Calculated properties

At the LDA level, the (101) facet of SrFe$_2$As$_2$ (I4/mmm) (11.3 Å film) (remark: doubtful) shows a density of states within about 0.2 eV of the Fermi level of 1.133 states/eV per atom. At the r²SCAN level, the (010) facet of monoclinic NaOH (6.7 Å film) shows an ionization energy of 4.41 eV. At the LDA level, SbGaSe$_2$Te (Cm) shows a density of states within about 0.4 eV of the Fermi level of 0.289 states/eV per atom. According to GGA-PBE, the (010) surface of Pb5S4Te (C2/m) (4.3 Å film) has an ionization energy of 4.76 eV. At the RPBE level, HfTi3O8 (Immm) shows a volume of 11.4 Å³/atom. At the PBE0@PBE level, an ultrathin sheet of MoSe$_2$ shows an ionization energy of 5.79 eV. According to GGA-PBE, CoNiSi$_2$ (Pmm2) has a density of states within about 0.4 eV of the Fermi level of 0.398 states/eV per atom, a spin polarisation near the Fermi level of -22.45 % and a largest spin moment on one atom of 0.351 μB. According to LDA, MnZnPCl (R3m) (remark: not the ground state; doubtful: it includes the strain energy of another functional's geometry) has a formation energy of -0.13 eV/atom. According to PET-OMAD-S+D3(BJ) (machine-learned potential), an ultrathin sheet of Sn$_2$SSe$_3$ (P2$_1$/m) (2 layers) has a cleavage energy of 0.62 J/m2. According to LDA, a thin film exposing the (010) face of Fe$_2$Co (about 8 Å thick ({110} on the underlying cubic axes)) has a work function of 5.21 eV. At the MACE-MPA-0 (machine-learned potential) level, Ta$_3$Nb$_4$VC$_5$N$_3$ (Cm) shows a transverse speed of sound in a polycrystal of 3.021 km/s and an elastic Debye temperature of 452.5 K. At the GGA-PBEsol level, CdMg$_5$O$_6$ (R3) shows a volume of 12.5 Å³/atom. According to LDA, Na$_2$NbSbO$_6$ (R3) has a volume of 12.6 Å³/atom. At the GGA-PBEsol level, the (001) facet of body-centered cubic Ta (6.6 Å film) shows a work function of 3.93 eV. When the (001) surface of Ta (Im-3m) is measured, the work function is 4.15 eV (single crystal, (001) face). According to HSEsol, the (100) facet of AlPS$_4$ (I$\bar{4}$) (5.5 Å film) has a calculated smallest direct gap of 4.059 eV. At the r²SCAN level, a thin film exposing the (110) face of PdNi (about 9 Å thick ({100} on the underlying cubic axes), with Cu for the outermost Pd) shows a work function of 4.69 eV. According to GGA-PBEsol, neutral F at an interstitial site in Ge$_3$N$_4$ (I$\bar{4}$3d) (28-atom cell) has a calculated gap between filled and empty levels of 0.000 eV. According to PET-MAD-S 1.6 (machine-learned potential), NaLiTaVO$_6$ (R3) has a shear modulus (Hill average) of 45.15 GPa, a Young's modulus (Hill average) of 120.5 GPa, an elastic constant C11 of 213.7 GPa, an elastic constant C12 of 82.22 GPa, an elastic constant C13 of 70.64 GPa and an elastic constant C33 of 217.8 GPa. At the GGA-PBEsol level, the (11$\bar{2}$0) facet of ZrTi$_2$C (P6$_3$/mmc) (4.5 Å film) shows a calculated band gap of 0.00 eV. At the PET-OMAD-S (machine-learned potential) level, the (001) facet of AuGa (Pnma) (12.7 Å film) shows a surface energy of 0.96 J/m2. According to PET-OMAD-S (machine-learned potential), Hf2Ta3 (C2/m) has a volume of 19.0 Å³/atom. According to r²SCAN, the (110) surface of Hf6C5 (C2/m) (14.0 Å film) has a work function of 2.89 eV. At the GGA-PBE level, Cs2Li2Br3Cl (P4mm) shows a hole mass (harmonic mean over directions) of 0.913 m_e, a shear modulus (Hill average) of 5.67 GPa, a Young's modulus (Hill average) of 15.09 GPa, a highest zone-centre vibration of the computed cell of 366.1 cm⁻¹, an energy of mixing from CsLiBr2 and CsLiCl2 in the P4/nmm structure of 6.552 meV/atom and a Poisson's ratio (Hill average) of 0.329. At the PET-MAD-S 1.6 (machine-learned potential) level, the (110) facet of TiTaGe$_2$Si$_2$ (F222) (6.3 Å film) shows a surface energy of 1.84 J/m2. At the revPBE+D3(BJ) level, Cd₂SeSO₈ (Pm) shows a calculated widest gap near the Fermi level of 2.387 eV and a calculated gap between filled and empty levels of 2.387 eV. At the PBE0@PBE level, an ultrathin sheet of Sn$_2$SSe (Pmc2$_1$) (3 layers) (remark: doubtful) shows an ionization energy of 5.08 eV. According to MEAM (force field), the (111) facet of L12 TiPd$_3$ (4.5 Å film) has a surface energy of 2.03 J/m2. At the GGA-PBE level, a thin film exposing the (001) face of MgCuAl$_2$ (about 7 Å thick, with Zn for the outermost Al) (remark: doubtful) shows a density of states within about 0.2 eV of the Fermi level of 0.347 states/eV per atom. At the PBE+D3(BJ) level, an ultrathin sheet of ZrSnSe$_2$S$_2$ (P2/m) (3 layers) (remark: doubtful) shows a work function of 6.00 eV. According to SevenNet-l3i5 (machine-learned potential), In3PSb2 (P3m1) has a formation energy of -0.12 eV/atom. According to WC, Ga at the Zn position (site 2 of 2) in MgZn$_2$O$_3$ (P6$_3$mc) (1 in 12) has a calculated gap between filled and empty levels of 0.000 eV. According to PET-OMat-S (machine-learned potential), vanadium at the Mo position in cubic Laves phase ZrMo$_2$ (1 in 16) has a substitution energy of -0.03 eV.